DFT results

| Compound | Symmetry | Case | Theory | Remark | Result |
|---|---|---|---|---|---|
| Pt$_3$ZrMg$_2$ | P$\bar{3}$m1 | cadmium replacing magnesium (Cd$_{Mg}$) (site 3 of 3), site fraction 1/12 | HSE06 | doubtful: it includes the strain energy of another functional's geometry | substitution energy E$_{sub}$ 0.83 eV |
| AgLaGeTe$_3$ | P2$_1$/m | neutral tellurium vacancy (V$_{Te}$) (next to 1 Ag, 2 Ge and 3 La), 24-atom supercell | HSE06 | - | computed largest energy gap near the Fermi level 1.171 eV; computed electronic gap between occupied and empty levels 1.171 eV |
| WNb$_3$(0001) slab | R$\bar{3}$m | 3.7-Å-thick slab | r²SCAN | - | WF 3.70 eV |
| L12 CrPt3 | Pm-3m | (311) surface, 4.7 Å film | PBEsol | - | surface formation energy 2.36 J m⁻² |
| InNi$_3$ | P6$_3$/mmc | cadmium replacing indium (Cd$_{In}$), site fraction 1/6 | r²SCAN+rVV10 | - | substitution energy E$_{sub}$ 0.82 eV |
| ordered Hf$_{0.5}$Ti$_{0.5}$N(10$\bar{1}$0) slab | P$\bar{3}$m1 | 6.2-Å-thick slab | PBEsol | - | surface formation energy 2.92 J m⁻² |
| TiGe2 | - | (0001) film, about 11 Å thick, with Ta for the outermost Ti | HSE06 | - | WF 4.24 eV |
| Sc3IrRh2Sn3 | P-62m | - | TM | - | electronic density of states near the Fermi level (within about 0.2 eV) 0.665 states/eV per atom |
| Ir$_2$MgO$_6$ | P4$_2$/mnm | neutral iridium vacancy (V$_{Ir}$), 36-atom supercell | r²SCAN+D3(BJ) | - | electronic density of states near the Fermi level (within about 0.4 eV) 0.464 states/eV per atom |
| Ga$_2$ZrMg | P4/mmm | neutral nitrogen interstitial (N$_{i}$), 32 atoms per supercell, pure elements as reference | HSE06 | doubtful: it includes the strain energy of another functional's geometry | E$_{form}$ -0.03 eV |
| antimony sulphoiodide | C2/m | - | r²SCAN+D3(BJ) | - | lattice parameter a 12.68 Å; unit cell dimension b 4.074 Å; unit-cell parameter c 8.917 Å |
| AlAu$_2$Zr$_3$ | Fd$\bar{3}$m | - | r²SCAN+D3(BJ) | - | computed electronic gap between occupied and empty levels 0.000 eV |
| Sn$_3$In(0001) slab | P6$_3$/mmc | 10.9-Å-thick slab | HSE06 | doubtful | electronic density of states near the Fermi level (within about 0.2 eV) 0.442 states/eV per atom |
| hexagonal zinc telluride | P6$_3$mc | tantalum replacing zinc (Ta$_{Zn}$), site fraction 1/18 | optB86b-vdW | doubtful: the moment doesn't fit the electron count, so bands are partly filled on this k-mesh | net spin magnetisation per cell 2.75 Bohr magnetons; maximum local spin moment 1.451 Bohr magnetons |
| Ge$_2$SnF$_8$ | C2/m | two-dimensional structure, 1 layer thick | vdW-DF3-opt2 | - | valence band maximum below the vacuum level 7.31 eV |
| chalcopyrite MgSiAs2 | I-42d | Cl substituting for As, 5% Cl | HSE06 | - | lattice parameter a 5.835 Å; unit-cell parameter c 11.01 Å; average of the 4 shortest interatomic distances from the doping site 2.697 Å; relative change in volume per atom -0.018 % |
| CoSrSi(100) slab | P4/nmm | 5.8-Å-thick slab | r²SCAN | - | electronic density of states near the Fermi level (within about 0.2 eV) 0.734 states/eV per atom |
| InGaSe3 | Cc | (010) surface, 17.9 Å film | r²SCAN+D3(BJ)-ATM | - | computed energy gap 1.51 eV |
| MoNb$_4$(101) slab | I4/m | 8.8-Å-thick slab | optB88-vdW | - | electronic density of states near the Fermi level (within about 0.2 eV) 1.130 states/eV per atom |
| Hf$_3$C$_2$Sb | P6$_3$/mmc | neutral carbon self-interstitial (C$_{i}$), 36 atoms per supercell, pure elements as reference | HSE06 | doubtful: it includes the strain energy of another functional's geometry | E$_{form}$ 2.06 eV |
| Y$_3$Te$_2$Se(100) slab | I4/mmm | 8.4-Å-thick slab | SevenNet-0 (machine-learned potential) | - | surface formation energy 0.51 J m⁻² |
| Zr2S | P63/mmc | - | r²SCAN | - | electronic density of states near the Fermi level (within about 0.4 eV) 0.474 states/eV per atom |
| Cd$_3$S$_2$Te | P6$_3$mc | - | r²SCAN+rVV10 | - | ΔH$_f$ -0.69 eV atom⁻¹ |
| CoCu3 | P-6m2 | (11-20) surface, 3.7 Å film | PBEsol | - | surface formation energy 2.11 J m⁻² |